DFT results

Calculations on Ca on Al's site next to Ca on Al's site in wurtzite AlN (P63mc) (charge +1, spin 3/2, about C1 symmetry, nucleus: Al with 4 N at 1.86 to 1.89 Å, 1.86 Å from the atom with the most spin) with HSE06 hybrid DFT (remark: the ground state is unsure) yield a quadrupole coupling eQVzz/h of ²⁷Al of 4.13 MHz, a field-gradient asymmetry η of 0.75, a net spin on the atom (in its Voronoi cell) of -0.003 electrons, a net s spin on the atom (in its PAW sphere) of -0.003 electrons, a net p spin on the atom (in its PAW sphere) of -0.007 electrons and a net d spin on the atom (in its PAW sphere) of 0.004 electrons.
Calculations on a vacancy on the aluminum sublattice paired with a hydrogen interstitial (V_Al–H_i) in θ-aluminum(III) oxide (charge -1, spin 1/2, on the Al site with 4 O at a mean 1.77 Å, about Cs symmetry, nucleus: Al with 6 O at 1.87 to 1.97 Å, part of the defect, 3.56 Å from the atom with the most spin) with HSE06 hybrid DFT yield a quadrupole coupling eQVzz/h of ²⁷Al of 6.26 MHz, a field-gradient asymmetry η of 0.48 and a net spin on the atom (in its Voronoi cell) of 0.000 electrons.
With HSE06 hybrid DFT, we obtain for substitutional aluminum on the boron site paired with a nitrogen-on-boron antisite defect (AlB–NB) in h-boron nitride (at the measured lattice, charge -1, spin 1/2, about C1 symmetry, nucleus: Al with 3 N at 1.80 Å, part of the defect, 2.41 Å from the atom with the most spin) (remark: this charge is never the stable one; a lower, rearranged state exists) a quadrupole coupling eQVzz/h of ²⁷Al of 6.75 MHz, a field-gradient asymmetry η of 0.34, a net spin on the atom (in its Voronoi cell) of 0.250 electrons, a net s spin on the atom (in its PAW sphere) of 0.045 electrons, a net p spin on the atom (in its PAW sphere) of 0.070 electrons and a net d spin on the atom (in its PAW sphere) of 0.014 electrons.
Calculations on substitutional aluminum on the hafnium site paired with substitutional aluminum on the hafnium site (AlHf–AlHf) in hafnium(IV) oxide (Pca21) (charge -1, spin 1/2, about C1 symmetry, nucleus: Al with 6 O at 1.86 to 2.03 Å, part of the defect, 1.86 Å from the atom with the most spin) with HSE06 hybrid DFT (remark: this charge is never the stable one; the electron may be partly the host's own) yield a quadrupole coupling eQVzz/h of ²⁷Al of -6.32 MHz, a field-gradient asymmetry η of 0.40, a net spin on the atom (in its Voronoi cell) of -0.009 electrons, a net s spin on the atom (in its PAW sphere) of -0.004 electrons, a net p spin on the atom (in its PAW sphere) of -0.005 electrons and a net d spin on the atom (in its PAW sphere) of -0.001 electrons.
Calculations on Al on Si's site next to P on Si's site in ZrSiO4 (I41/amd) (charge +1, spin 1/2, about Cs symmetry, nucleus: Al with 4 O at 1.71 to 1.81 Å, part of the defect, 1.81 Å from the atom with the most spin) with PBEsol on HSE06 geometries (remark: the sign means little, as η is near 1) yield a quadrupole coupling eQVzz/h of ²⁷Al of -11.6 MHz.